Calculated properties

When Cl_O–C_Al in α-Al2O3 is calculated with r2SCAN meta-GGA (remark: C_Al–Cl_O(-4) can rearrange into a lower defect; C_Al–Cl_O(-4) has rearranged away from the named sites; C_Al–Cl_O(-4) may not be converged; C_Al–Cl_O can rearrange into a lower defect; the host may rearrange around C_Al(-3); the host may rearrange around Cl_O(-1)), the binding energy (positive if they attract) (C_Al(-3) + Cl_O(-1) → C_Al–Cl_O(-4)) is 5.84 eV. When ZnMn3O7 in R-3, no. 148 is calculated with r2SCAN+U, the formation energy is -1.8 eV/atom. We ran r2SCAN+rVV10 on a chemically disordered alloy of HfS1.744O0.256 in P-3m1, no. 164 and found that its volume is 22 Å³/atom. When the (001) surface of Sc2GeS4 in Pnma (ending in Ge over S and S) is calculated with r2SCAN meta-GGA, the surface energy is 0.4 J/m2. When pyrite-type ZnO2 is calculated with r2SCAN meta-GGA, the energy above hull is 213 meV/atom, the cohesive energy is 3.27 eV/atom and the density is 5.59 g/cm³. In the lab, it shows a density of 5.6 g/cm³ (cubic, X-ray density, Z = 4). When the (001) surface of Cs4PbO4 in P21/c (ending in 2 Cs over O, from the bulk band edges) is calculated with r2SCAN+rVV10, the electron affinity is 0.7 eV. We ran r2SCAN meta-GGA on the (101) surface of beta-CdP2 in P43212 (ending in Cd (out of CdP) over P (out of CdP) and P) and found that its empty surface states below conduction bottom is 0.79 eV and its tensile surface stress averaged over directions is 0.4 N/m. We ran DD-RSH-CAM on La_W in 2H-WSe2 (remark: further charges may be stable) and found that its emission width at 300 K (electron capture at charge 0) is 0.18 eV.